Relaxed structures from a DFT study of a regular Al-O bond near the interface of Al2O3 on GaN(0001)

They can include metastable forms and reference structures, such as a clean host or a free molecule. Learned potentials proposed many of the starting structures, and made any amorphous part.

A reaction's end (Al52FGa75H5N75O79), relaxed in r2SCAN:
287
Lattice="11.4785 0 0 -0.4415 11.47 0 -0.3313 -0.3754 23.6772" pbc="T T T"
N 5.568 3.217 0.006
N 0.79 10.036 0.037
N 8.709 2.418 0.147
N 2.515 3.993 0.071
N 7.839 5.423 0.097
N 0.329 1.659 0.213
N 10.935 4.726 0.152
N 4.735 6.262 0.186
N 6.96 8.533 0.157
N 3.905 9.353 0.184
N 9.156 10.837 0.248
N 6.527 0.147 0.251
N 1.672 7.026 0.254
N 10.014 7.737 0.406
Ga 5.152 1.461 0.691
Ga 2.152 2.179 0.697
Ga 7.32 3.685 0.733
Ga 10.454 2.952 0.797
Ga 4.298 4.455 0.761
Ga 1.209 5.209 0.813
Ga 6.554 6.722 0.781
Ga 3.466 7.564 0.825
Ga 0.332 8.311 0.832
Ga 5.667 9.803 0.842
Ga 2.543 10.604 0.751
Ga 10.955 11.3 0.787
Ga 8.3 0.674 0.852
Ga 9.545 5.894 0.897
Ga 8.672 9.063 0.899
N 5.174 1.415 2.68
N 2.104 2.181 2.674
N 10.488 2.937 2.745
N 7.379 3.692 2.72
N 4.293 4.472 2.726
N 6.522 6.763 2.747
N 2.529 10.6 2.711
N 10.943 11.343 2.739
N 8.283 0.656 2.784
N 1.212 5.237 2.755
N 9.596 5.964 2.819
N 3.422 7.545 2.762
N 0.343 8.302 2.772
N 8.712 9.066 2.823
N 5.638 9.828 2.776
Ga 3.42 0.914 3.349
Ga 6.5 0.159 3.377
Ga 0.347 1.663 3.363
Ga 8.713 2.446 3.392
Ga 5.618 3.189 3.353
Ga 2.537 3.953 3.37
Ga 10.938 4.707 3.42
Ga 7.813 5.465 3.397
Ga 4.75 6.256 3.365
Ga 1.66 7.02 3.401
Ga 10.047 7.774 3.397
Ga 6.946 8.543 3.421
Ga 3.858 9.337 3.381
Ga 0.783 10.083 3.403
Ga 9.172 10.856 3.413
N 6.509 0.161 5.327
N 3.412 0.913 5.309
N 0.338 1.667 5.323
N 8.728 2.443 5.347
N 5.629 3.202 5.312
N 2.53 3.962 5.329
N 7.831 5.492 5.343
N 4.748 6.271 5.32
N 1.652 7.019 5.348
N 3.857 9.337 5.331
N 0.773 10.081 5.348
N 10.934 4.721 5.365
N 10.051 7.784 5.35
N 6.955 8.567 5.362
N 9.174 10.858 5.359
Ga 4.305 4.481 5.934
Ga 8.277 0.655 5.979
Ga 5.175 1.424 5.956
Ga 2.093 2.178 5.979
Ga 10.498 2.935 5.991
Ga 7.394 3.711 5.972
Ga 1.216 5.239 5.998
Ga 9.599 6.001 5.978
Ga 6.517 6.777 5.967
Ga 3.42 7.548 5.956
Ga 0.332 8.298 5.994
Ga 8.735 9.068 5.987
Ga 5.624 9.851 5.971
Ga 2.531 10.607 5.978
Ga 10.939 11.36 5.997
N 8.28 0.65 7.932
N 5.165 1.434 7.902
N 2.087 2.182 7.94
N 10.507 2.934 7.949
N 7.404 3.721 7.923
N 4.309 4.498 7.878
N 9.597 6.004 7.928
N 6.533 6.802 7.908
N 3.416 7.56 7.902
N 0.336 8.295 7.947
N 8.754 9.074 7.936
N 5.623 9.871 7.919
N 2.52 10.611 7.925
N -0.087 -0.117 7.95
N 1.207 5.246 7.966
Ga 5.623 3.215 8.514
Ga 2.564 3.966 8.535
Ga 4.76 6.291 8.491
Ga 6.967 8.605 8.531
Ga 3.854 9.349 8.542
Ga 6.498 0.193 8.575
Ga 3.416 0.91 8.58
Ga 0.334 1.648 8.623
Ga 8.73 2.432 8.555
Ga 10.895 4.733 8.584
Ga 7.833 5.516 8.57
Ga 1.669 7.043 8.579
Ga 10.054 7.772 8.594
Ga 0.778 10.066 8.616
Ga 9.184 10.862 8.59
N 5.622 3.239 10.445
N 4.775 6.322 10.409
N 6.466 0.259 10.529
N 3.393 0.907 10.536
N 8.738 2.44 10.493
N 2.599 3.97 10.49
N 7.807 5.528 10.535
N 10.057 7.746 10.546
N 6.976 8.665 10.463
N 3.846 9.368 10.479
N 9.206 10.879 10.536
N 0.328 1.619 10.61
N 10.87 4.737 10.56
N 1.694 7.022 10.563
N 0.789 10.009 10.578
Ga 7.39 3.71 11.043
Ga 1.221 5.208 10.996
Ga 2.106 2.199 11.146
Ga 10.477 2.921 11.143
Ga 4.373 4.559 11.053
Ga 6.501 6.865 11.088
Ga 3.486 7.585 11.09
Ga 8.763 9.104 11.106
Ga 5.617 9.925 11.073
Ga 8.269 0.66 11.197
Ga 5.11 1.525 11.193
Ga 2.527 10.592 11.205
Ga 9.531 6.016 11.288
Ga 0.329 8.227 11.25
Ga -0.519 11.26 11.306
H 8.296 0.585 12.729
O 1.125 5.018 12.829
O 7.33 3.347 12.865
O 4.847 4.829 12.871
O 6.585 7.391 12.852
O 3.904 7.527 12.889
O 9.07 8.972 12.935
O 5.314 10.028 12.883
O 4.667 2.041 12.984
O 1.849 2.416 12.97
O 10.436 3.01 13.087
O 0.218 7.84 13.146
O -0.251 10.709 13.105
O 2.549 10.8 13.082
O 9.053 6.145 13.152
Al 5.639 3.372 13.736
Al 8.145 7.676 13.681
Al 0.591 3.552 13.76
Al 5.3 8.422 13.808
Al 8.767 2.944 13.883
Al 4.074 6.073 13.899
Al 0.866 6.382 13.915
Al 4.139 10.929 13.976
Al 10.569 9.196 14.086
Al 3.015 2.366 14.336
Al 1.146 11.085 14.31
O 8.711 1.372 14.744
O 2.464 6.211 14.717
O 4.156 3.692 14.939
O -0.238 5.289 14.861
Al 9.392 5.781 14.94
O 6.966 8.645 14.855
O 5.606 0.51 14.965
O 4.279 9.454 14.988
O 3.169 0.717 15.137
O 5.074 6.872 15.092
O 9.618 7.672 15.125
O 0.515 0.757 15.214
O 6.674 3.016 15.21
O 8.975 4.077 15.164
O 0.708 9.548 15.216
O 9.477 10.299 15.226
O 1.499 3.121 15.263
Al 10.226 0.557 15.359
Al 7.079 1.212 15.555
O 7.553 6.002 15.693
Al 7.988 9.671 15.908
Al 6.497 7.362 16.143
Al 7.464 4.27 16.267
Al 2.528 6.576 16.436
Al 4.564 0.891 16.468
O 7.274 11.12 16.516
Al 0.745 2.088 16.584
O 10.42 1.645 16.742
Al 4.324 4.031 16.669
Al -0.065 5.244 16.657
Al 4.128 9.227 16.681
O 0.797 6.784 16.762
Al 0.955 8.846 16.827
O 2.692 8.262 16.851
O 9.784 5.871 16.97
Al 9.541 7.634 17.116
O 7.94 8.355 17.112
O 6.202 1.492 17.178
O 3.862 2.423 17.209
O 5.904 4.579 17.326
O 3.186 5.262 17.392
O 5.354 8.099 17.374
O 10.732 8.897 17.442
O 0.228 3.726 17.464
O 4.028 10.817 17.457
O 8.513 3.853 17.742
Al 7.173 0.386 18.026
Al 9.536 2.473 17.975
O 1.624 1.498 18.09
O 1.458 9.809 18.45
O 8.569 1.145 18.668
Al 9.056 5.348 18.726
Al 3.304 2.371 18.887
O 9.613 7.163 19.049
Al 10.472 9.584 19.024
Al 1.649 0.041 19.129
Al 5.853 4.658 19.144
Al 5.088 7.728 19.089
O -0.124 -0.201 19.163
O 5.974 10.822 19.213
Al 0.343 3.545 19.337
O 10.552 2.315 19.439
O 2.164 3.735 19.382
O 10.727 4.995 19.435
Al 2.891 5.397 19.385
O 4.623 6.057 19.403
O 3.755 8.879 19.423
Al 4.168 10.711 19.365
O 3.506 0.667 19.529
O 1.581 6.728 19.461
O 8.818 10.12 19.521
O 4.786 3.308 19.632
Al 9.903 0.632 19.737
O 7.493 5.133 19.707
Al 1.933 8.512 19.668
Al -0.292 6.722 19.901
O 6.547 8.131 19.933
Al 7.158 9.738 19.883
O -0.001 8.647 20.223
H 9.221 8.611 20.728
O 1.772 -0.241 21.011
O 6.671 2.153 21.337
O 0.527 3.594 21.303
O 2.989 5.209 21.314
O 4.056 10.666 21.324
O 9.133 0.704 21.358
Al 5.18 2.975 21.54
O 2.067 8.707 21.465
O 3.414 2.323 21.561
O 8.928 3.815 21.601
O 5.714 4.762 21.568
O 10.719 6.217 21.608
O 7.124 9.851 21.649
Al 3.255 0.503 21.668
Al 7.503 5.005 21.652
O 4.826 7.662 21.721
O 9.404 8.769 21.669
Al 2.221 3.667 21.85
O 7.839 6.746 21.781
Al 0.582 9.755 21.778
F 10.567 10.79 21.779
Al 8.258 2.132 21.945
Al 10.585 4.419 21.946
Al 6.626 8.095 21.89
Al 4.441 5.929 22.008
Al 3.697 9.045 22.005
Al 8.769 10.49 22.08
Al 9.443 7.171 22.322
H 6.242 -0.278 22.907
H -0.037 1.254 22.871
H 1.342 6.676 22.911
N 3.086 0.491 23.642

A reaction's end (Al52FGa75H5N75O79), relaxed in HSE06:
287
Lattice="11.4785 0 0 -0.4415 11.47 0 -0.3313 -0.3754 23.6772" pbc="T T T"
N 5.586 3.22 0.022
N 8.724 2.418 0.149
N 2.519 3.986 0.069
N 7.84 5.434 0.083
N 0.744 9.972 0.138
N 6.519 0.144 0.246
N 10.942 4.722 0.155
N 4.727 6.263 0.188
N 6.938 8.529 0.161
N 3.868 9.354 0.167
N 0.323 1.654 0.274
N 1.656 7.014 0.28
N 9.156 10.852 0.271
N 9.995 7.712 0.392
Ga 5.151 1.463 0.697
Ga 2.145 2.185 0.717
Ga 7.336 3.69 0.723
Ga 2.504 10.594 0.739
Ga 10.452 2.961 0.824
Ga 4.302 4.454 0.76
Ga 1.211 5.191 0.827
Ga 6.548 6.718 0.781
Ga 3.453 7.562 0.826
Ga 5.64 9.799 0.828
Ga 10.941 11.288 0.843
Ga 8.296 0.676 0.852
Ga 9.543 5.901 0.877
Ga 0.29 8.259 0.914
Ga 8.668 9.055 0.888
N 5.163 1.412 2.679
N 2.099 2.178 2.687
N 7.377 3.691 2.715
N 4.287 4.469 2.726
N 6.515 6.757 2.745
N 2.515 10.598 2.709
N 8.271 0.655 2.786
N 10.48 2.938 2.766
N 1.208 5.226 2.767
N 9.588 5.959 2.813
N 3.411 7.542 2.763
N 0.326 8.28 2.828
N 8.701 9.062 2.819
N 5.622 9.825 2.765
N 10.932 11.339 2.779
Ga 5.616 3.188 3.347
Ga 6.49 0.154 3.373
Ga 3.412 0.906 3.353
Ga 0.34 1.664 3.379
Ga 8.704 2.444 3.397
Ga 2.536 3.948 3.38
Ga 10.927 4.709 3.428
Ga 7.81 5.461 3.394
Ga 4.743 6.253 3.364
Ga 1.658 7.004 3.421
Ga 10.021 7.762 3.417
Ga 6.934 8.542 3.412
Ga 3.845 9.336 3.379
Ga 0.776 10.075 3.418
Ga 9.155 10.849 3.421
N 6.499 0.156 5.324
N 3.406 0.909 5.311
N 0.332 1.665 5.335
N 5.623 3.198 5.307
N 2.524 3.957 5.336
N 7.824 5.489 5.341
N 4.74 6.268 5.319
N 3.848 9.334 5.33
N 8.719 2.44 5.351
N 10.927 4.721 5.372
N 1.648 7.012 5.362
N 10.036 7.779 5.364
N 6.944 8.565 5.356
N 0.767 10.076 5.36
N 9.162 10.854 5.365
Ga 4.301 4.478 5.934
Ga 8.266 0.652 5.98
Ga 5.168 1.421 5.954
Ga 2.088 2.174 5.983
Ga 10.49 2.933 5.993
Ga 7.385 3.709 5.97
Ga 1.209 5.233 6.005
Ga 9.589 5.996 5.985
Ga 6.51 6.775 5.963
Ga 3.415 7.545 5.959
Ga 0.323 8.292 5.996
Ga 8.721 9.066 5.99
Ga 5.615 9.848 5.969
Ga 2.525 10.603 5.982
Ga 10.93 11.356 5.999
N 8.271 0.649 7.932
N 5.159 1.432 7.9
N 2.082 2.179 7.942
N 10.5 2.933 7.949
N 7.395 3.721 7.92
N 4.303 4.495 7.876
N 9.588 6.001 7.932
N 6.526 6.8 7.904
N 3.411 7.558 7.904
N 0.328 8.291 7.948
N 8.743 9.072 7.937
N 5.615 9.869 7.917
N 2.515 10.608 7.927
N -0.095 -0.119 7.951
N 1.201 5.243 7.97
Ga 8.721 2.433 8.548
Ga 5.616 3.212 8.511
Ga 2.558 3.964 8.533
Ga 4.754 6.288 8.489
Ga 6.958 8.602 8.529
Ga 3.847 9.346 8.543
Ga 6.489 0.19 8.574
Ga 3.411 0.908 8.579
Ga 0.327 1.646 8.619
Ga 10.888 4.73 8.584
Ga 7.824 5.514 8.568
Ga 1.663 7.041 8.577
Ga 10.046 7.771 8.592
Ga 0.771 10.063 8.612
Ga 9.175 10.86 8.586
N 5.614 3.238 10.442
N 4.77 6.319 10.406
N 6.458 0.257 10.527
N 3.388 0.907 10.533
N 8.73 2.445 10.484
N 2.593 3.97 10.486
N 7.798 5.526 10.532
N 10.051 7.745 10.542
N 6.968 8.663 10.46
N 3.838 9.366 10.479
N 9.198 10.875 10.531
N 0.321 1.617 10.605
N 10.864 4.737 10.556
N 1.688 7.022 10.558
N 0.786 10.006 10.572
Ga 7.381 3.709 11.041
Ga 1.216 5.209 10.988
Ga 2.1 2.199 11.139
Ga 10.469 2.92 11.134
Ga 4.367 4.557 11.053
Ga 6.495 6.864 11.084
Ga 3.481 7.58 11.086
Ga 8.755 9.1 11.102
Ga 5.61 9.922 11.072
Ga 8.265 0.663 11.18
Ga 5.105 1.526 11.191
Ga 0.323 8.226 11.246
Ga 2.522 10.594 11.202
Ga 9.523 6.016 11.28
Ga -0.525 11.255 11.292
H 8.309 0.614 12.718
O 1.123 5.022 12.82
O 6.58 7.392 12.847
O 7.317 3.343 12.863
O 4.836 4.824 12.87
O 3.9 7.511 12.883
O 9.061 8.963 12.928
O 5.302 10.021 12.879
O 4.667 2.039 12.982
O 1.852 2.424 12.96
O 10.426 3.009 13.073
O 9.046 6.146 13.141
O 0.219 7.84 13.143
O -0.253 10.689 13.085
O 2.541 10.812 13.08
Al 5.63 3.367 13.736
Al 0.584 3.552 13.736
Al 8.137 7.67 13.68
Al 5.293 8.411 13.8
Al 8.755 2.929 13.868
Al 4.066 6.066 13.904
Al 0.861 6.379 13.91
Al 4.13 10.921 13.974
Al 10.561 9.193 14.072
Al 3.006 2.373 14.338
Al 1.126 11.092 14.292
O 8.689 1.362 14.732
O 2.454 6.217 14.723
O -0.247 5.286 14.841
O 4.146 3.705 14.934
Al 9.382 5.772 14.924
O 6.959 8.64 14.852
O 5.594 0.497 14.969
O 4.26 9.437 14.969
O 3.155 0.731 15.144
O 8.963 4.067 15.142
O 5.07 6.874 15.086
O 9.615 7.669 15.113
O 0.478 0.78 15.152
O 6.658 3.007 15.218
O 1.482 3.136 15.24
O 0.697 9.568 15.218
O 9.47 10.292 15.208
Al 10.2 0.549 15.339
Al 7.067 1.199 15.563
O 7.547 5.998 15.667
Al 7.991 9.656 15.901
Al 6.495 7.356 16.137
Al 7.47 4.266 16.253
Al 2.501 6.566 16.447
Al 4.56 0.881 16.473
Al 0.715 2.091 16.528
O 7.289 11.108 16.517
Al -0.079 5.22 16.632
O 10.4 1.624 16.726
Al 4.341 4.044 16.661
Al 4.117 9.2 16.655
O 0.779 6.751 16.783
Al 0.944 8.884 16.831
O 9.77 5.845 16.924
O 2.665 8.257 16.851
Al 9.552 7.612 17.081
O 7.943 8.336 17.099
O 6.204 1.454 17.186
O 3.896 2.439 17.208
O 5.919 4.601 17.318
O 0.204 3.707 17.449
O 3.197 5.264 17.392
O 5.336 8.087 17.377
O 10.725 8.896 17.439
O 4.052 10.78 17.434
O 8.516 3.84 17.735
Al 7.181 0.351 18.034
O 1.607 1.493 17.964
Al 9.548 2.464 17.973
O 1.493 9.851 18.44
O 8.56 1.153 18.674
Al 9.064 5.336 18.699
Al 3.408 2.399 18.902
Al 1.626 0.1 18.991
O 9.624 7.128 18.98
Al 5.885 4.689 19.133
Al 5.049 7.735 19.093
Al 10.384 9.488 19.055
O -0.117 -0.293 19.198
O 5.988 10.784 19.236
Al 0.361 3.514 19.322
Al 4.169 10.708 19.331
O 3.585 0.689 19.432
O 10.585 2.264 19.422
O 2.194 3.707 19.378
O 10.732 4.964 19.416
Al 2.906 5.391 19.382
O 4.63 6.057 19.404
O 1.618 6.723 19.476
O 3.719 8.878 19.479
O 8.795 10.149 19.499
O 4.852 3.335 19.635
Al 9.894 0.577 19.7
O 7.521 5.149 19.71
Al 1.88 8.541 19.662
Al -0.29 6.681 19.844
Al 7.185 9.688 19.899
O 6.491 8.122 19.959
O 0.009 8.537 20.116
O 1.745 0.462 20.832
H 0.906 0.361 21.292
O 0.546 3.616 21.296
O 3.002 5.215 21.311
O 3.98 10.707 21.313
O 9.218 0.662 21.377
O 6.722 2.158 21.358
O 1.915 8.926 21.458
O 3.518 2.395 21.575
Al 5.256 3.018 21.561
O 8.956 3.826 21.605
O 5.753 4.808 21.582
O 10.73 6.243 21.581
Al 3.309 0.614 21.693
Al 7.55 5.052 21.661
O 4.765 7.691 21.737
O 7.257 9.76 21.662
Al 2.245 3.675 21.841
O 7.891 6.821 21.763
F -0.603 10.954 21.831
Al 8.317 2.121 21.944
Al 10.605 4.446 21.947
Al 6.598 8.083 21.899
O 9.843 8.927 21.864
Al 0.171 9.319 21.926
Al 4.442 5.942 22.01
Al 3.607 9.083 21.983
Al 8.861 10.439 22.099
Al 9.487 7.296 22.259
H 6.241 -0.266 22.906
H -0.083 1.265 22.94
H 1.298 6.641 22.94
N 3.066 0.498 23.634

A reaction's end (Al52FGa75H5N75O79), relaxed in HSE06:
287
Lattice="11.4785 0 0 -0.4415 11.47 0 -0.3313 -0.3754 23.6772" pbc="T T T"
N 5.566 3.222 0.013
N 2.514 3.999 0.069
N 10.934 4.73 0.149
N 7.835 5.425 0.099
N 0.795 10.053 0.051
N 0.329 1.665 0.221
N 8.71 2.422 0.151
N 4.729 6.269 0.185
N 6.954 8.537 0.156
N 3.898 9.357 0.178
N 6.526 0.15 0.254
N 1.666 7.034 0.253
N 9.152 10.849 0.256
N 10.001 7.726 0.406
Ga 5.154 1.466 0.695
Ga 2.152 2.185 0.697
Ga 7.32 3.689 0.73
Ga 10.454 2.959 0.798
Ga 4.296 4.461 0.76
Ga 1.206 5.214 0.81
Ga 6.552 6.726 0.776
Ga 3.459 7.569 0.824
Ga 0.317 8.315 0.823
Ga 5.663 9.806 0.839
Ga 2.549 10.613 0.761
Ga 10.949 11.31 0.795
Ga 8.298 0.679 0.857
Ga 9.542 5.894 0.896
Ga 8.671 9.067 0.895
N 5.172 1.418 2.682
N 2.104 2.185 2.674
N 10.487 2.941 2.746
N 7.377 3.695 2.72
N 4.291 4.476 2.725
N 6.519 6.766 2.744
N 2.529 10.605 2.716
N 10.941 11.347 2.744
N 8.28 0.66 2.788
N 1.21 5.24 2.753
N 9.593 5.965 2.819
N 3.419 7.55 2.76
N 0.338 8.307 2.765
N 8.709 9.07 2.821
N 5.635 9.831 2.774
Ga 6.498 0.162 3.377
Ga 3.419 0.919 3.352
Ga 0.346 1.668 3.363
Ga 8.711 2.451 3.392
Ga 5.617 3.193 3.351
Ga 2.536 3.958 3.368
Ga 10.935 4.711 3.419
Ga 7.811 5.468 3.395
Ga 4.748 6.26 3.362
Ga 1.655 7.024 3.397
Ga 10.043 7.776 3.392
Ga 6.944 8.546 3.416
Ga 3.857 9.339 3.382
Ga 0.781 10.086 3.401
Ga 9.169 10.858 3.412
N 6.507 0.162 5.327
N 3.411 0.916 5.309
N 0.338 1.67 5.322
N 8.726 2.446 5.347
N 5.627 3.204 5.31
N 2.528 3.964 5.327
N 7.829 5.495 5.34
N 4.746 6.274 5.317
N 1.651 7.022 5.344
N 10.049 7.786 5.347
N 3.856 9.339 5.331
N 0.772 10.083 5.345
N 10.933 4.724 5.364
N 6.953 8.569 5.359
N 9.172 10.86 5.358
Ga 4.304 4.484 5.931
Ga 8.276 0.658 5.977
Ga 5.174 1.426 5.955
Ga 2.092 2.181 5.977
Ga 10.498 2.937 5.988
Ga 7.392 3.714 5.968
Ga 1.215 5.242 5.994
Ga 9.597 6.003 5.974
Ga 6.515 6.779 5.963
Ga 3.418 7.55 5.953
Ga 0.33 8.3 5.99
Ga 8.733 9.07 5.982
Ga 5.624 9.852 5.969
Ga 2.53 10.609 5.976
Ga 10.938 11.362 5.994
N -0.088 -0.115 7.947
N 8.279 0.653 7.93
N 5.165 1.435 7.9
N 2.087 2.183 7.938
N 10.508 2.936 7.945
N 7.402 3.724 7.919
N 4.308 4.499 7.874
N 9.596 6.006 7.924
N 6.531 6.803 7.905
N 3.416 7.561 7.9
N 0.335 8.296 7.943
N 8.752 9.075 7.932
N 5.622 9.872 7.916
N 2.52 10.612 7.923
N 1.207 5.247 7.962
Ga 8.729 2.436 8.547
Ga 5.622 3.216 8.509
Ga 2.563 3.967 8.531
Ga 4.759 6.291 8.488
Ga 6.966 8.606 8.527
Ga 3.853 9.35 8.538
Ga 6.497 0.193 8.572
Ga 3.415 0.912 8.577
Ga 0.334 1.65 8.619
Ga 10.894 4.734 8.579
Ga 7.832 5.517 8.566
Ga 1.668 7.044 8.574
Ga 10.053 7.774 8.588
Ga 0.777 10.067 8.611
Ga 9.183 10.863 8.585
N 5.621 3.239 10.44
N 4.777 6.319 10.407
N 6.466 0.258 10.526
N 3.392 0.908 10.532
N 8.739 2.447 10.483
N 2.598 3.971 10.485
N 7.805 5.528 10.53
N 10.056 7.746 10.539
N 6.975 8.666 10.46
N 3.845 9.369 10.475
N 9.207 10.878 10.532
N 0.328 1.619 10.606
N 10.87 4.738 10.554
N 1.695 7.022 10.556
N 0.79 10.007 10.574
Ga 7.388 3.71 11.041
Ga 1.221 5.208 10.989
Ga 2.106 2.201 11.143
Ga 10.476 2.922 11.138
Ga 4.373 4.556 11.052
Ga 6.502 6.867 11.083
Ga 3.487 7.584 11.082
Ga 8.763 9.102 11.1
Ga 5.615 9.925 11.072
Ga 8.272 0.666 11.181
Ga 5.112 1.525 11.186
Ga 0.328 8.225 11.243
Ga 2.527 10.594 11.203
Ga 9.53 6.017 11.28
Ga -0.518 11.257 11.299
H 8.314 0.616 12.72
O 1.125 5.015 12.821
O 6.588 7.392 12.847
O 7.324 3.34 12.861
O 4.836 4.817 12.875
O 3.91 7.523 12.879
O 9.071 8.966 12.928
O 5.305 10.024 12.881
O 4.674 2.028 12.976
O 1.854 2.421 12.967
O 10.435 3.007 13.08
O 9.055 6.145 13.144
O 0.221 7.833 13.138
O -0.248 10.699 13.099
O 2.546 10.799 13.082
Al 5.634 3.356 13.736
Al 8.149 7.671 13.678
Al 0.59 3.551 13.754
Al 5.302 8.42 13.804
Al 8.761 2.931 13.874
Al 4.08 6.076 13.89
Al 0.868 6.375 13.907
Al 4.133 10.925 13.979
Al 10.568 9.189 14.077
Al 3.009 2.356 14.342
Al 1.14 11.07 14.307
O 8.715 1.365 14.743
O 2.469 6.21 14.708
O -0.232 5.276 14.846
O 6.968 8.641 14.848
O 4.156 3.672 14.942
Al 9.391 5.775 14.934
O 5.607 0.5 14.966
O 4.276 9.448 14.987
O 3.174 0.711 15.138
O 8.965 4.074 15.144
O 5.075 6.876 15.083
O 9.61 7.667 15.115
O 0.518 0.742 15.217
O 6.674 3.003 15.209
O 0.704 9.533 15.213
O 9.484 10.294 15.217
O 1.49 3.108 15.258
Al 10.228 0.55 15.357
Al 7.082 1.199 15.556
O 7.548 5.997 15.694
Al 8 9.658 15.896
Al 6.499 7.362 16.133
Al 7.466 4.263 16.256
Al 2.534 6.568 16.427
Al 4.573 0.88 16.469
O 7.292 11.109 16.505
Al 0.747 2.078 16.583
Al -0.061 5.228 16.638
O 10.427 1.639 16.737
Al 4.329 4.019 16.669
O 0.802 6.77 16.748
Al 4.127 9.218 16.679
Al 0.944 8.816 16.816
O 9.789 5.848 16.93
O 2.686 8.254 16.856
Al 9.534 7.606 17.111
O 7.941 8.348 17.102
O 6.209 1.462 17.178
O 3.874 2.413 17.213
O 5.904 4.569 17.325
O 3.186 5.255 17.387
O 5.35 8.089 17.368
O 10.725 8.877 17.431
O 0.232 3.718 17.46
O 4.03 10.805 17.461
O 8.518 3.845 17.729
Al 7.189 0.358 18.021
Al 9.544 2.468 17.968
O 1.636 1.498 18.091
O 1.429 9.786 18.469
O 8.566 1.154 18.658
Al 9.052 5.325 18.713
Al 3.31 2.369 18.887
O 9.611 7.114 18.995
Al 10.463 9.612 18.984
Al 1.658 0.043 19.129
Al 5.85 4.655 19.14
Al 5.089 7.726 19.084
O -0.112 -0.186 19.153
O 6.001 10.786 19.21
Al 0.343 3.532 19.334
O 10.552 2.307 19.435
O 2.163 3.733 19.384
O 10.721 4.973 19.43
Al 2.888 5.394 19.383
O 4.616 6.058 19.396
O 3.756 8.877 19.423
Al 4.192 10.708 19.364
O 3.519 0.662 19.524
O 1.56 6.741 19.464
O 8.833 10.166 19.5
O 4.782 3.313 19.634
Al 9.891 0.619 19.729
O 7.491 5.115 19.705
Al 1.95 8.51 19.657
Al -0.321 6.697 19.874
O 6.537 8.121 19.936
Al 7.207 9.702 19.883
O -0.086 8.662 20.242
O 1.784 -0.205 21.013
H 10.129 8.77 21.038
O 6.675 2.179 21.348
O 0.526 3.608 21.302
O 2.985 5.217 21.308
O 4.059 10.669 21.322
O 9.128 0.702 21.358
O 2.049 8.737 21.445
Al 5.181 2.988 21.547
O 3.42 2.332 21.561
O 8.927 3.818 21.607
O 5.706 4.77 21.569
Al 7.497 5 21.65
O 10.683 6.229 21.588
O 7.147 9.831 21.647
Al 3.273 0.517 21.667
O 4.81 7.667 21.72
O 9.452 8.801 21.746
Al 2.219 3.674 21.845
O 7.812 6.746 21.782
Al 0.621 9.823 21.815
F 10.587 10.82 21.774
Al 8.262 2.134 21.949
Al 10.579 4.43 21.941
Al 6.614 8.095 21.883
Al 4.435 5.933 22.008
Al 3.689 9.052 21.999
Al 8.777 10.485 22.084
Al 9.404 7.18 22.314
H 6.244 -0.276 22.913
H -0.042 1.26 22.881
H 1.336 6.678 22.913
N 3.09 0.498 23.643
